Simulation summary

| Compound | Symmetry | Case | Functional | Remark | E_f [eV atom⁻¹] |
|---|---|---|---|---|---|
| cubic SnNb15 | Pm-3m | - | vdW-DF2 | doubtful: it includes the strain energy of another functional's geometry | 0.06 |
| orthorhombic Pt3Ti3GeSi2 | Imm2 | - | TPSS | - | -0.85 |
| Al8AsP3Sb4 | C2 | - | PET-OMAD-S (machine-learned potential) | - | -0.30 |
| trigonal Co9FeCr2N3 | P-3m1 | - | MS-B86bl | - | 0.10 |
| NpTeO5 | - | ultrathin sheet | GGA-PBEsol | - | -1.94 |
| tetragonal RuLa5Se4 | I4/m | - | HSE06 | - | -1.81 |
| SbP3 | R3 | - | LDA | - | 0.08 |
| rhombohedral ZnCo2Mn | R-3m | - | SOGGA11 | not the ground state; doubtful: it includes the strain energy of another functional's geometry | 0.03 |